First-principles data

According to HSE06, Mn3Si3O10 [C2/c, no. 15] has a calculated energy band gap of 3.10 eV.
At the r2SCAN level, TlTbW2O8 [C2/c, no. 15] (remark: 4f levels left out) shows a calculated energy band gap of 3.52 eV.